Simulation summary

Cu11Zn4GeSe16 in R3m, wavelength: 555, thickness: 200 | r²SCAN | contrast of the reflectance between polarisations at 555 nm 1 points